Computed values

At the DFT-HSE06 level, an O vacancy near the interface of nitrided SiO2 on the polar faces of 4H-SiC (2.0 Å into the amorphous SiO2 from interface 1, the Si face, (0001), of 4H-SiC against nitrided SiO2, at a site bonded to 2 Si) (remark: one site in one model; shallow levels aren't counted; probably a metastable form) shows a stable charge with the Fermi level at the VBM of 4H-SiC of 2 e.